Computed values

Task: estimate the WC result for Na2Pb2S3 (space group #12).
Answer: formation energy -0.75 eV/atom

Q: What does WC give for Mg3NiPd2Ga3 (space group #189) (remark: doubtful: it includes the strain energy of another functional's geometry)?
A: The formation energy is -0.52 eV/atom.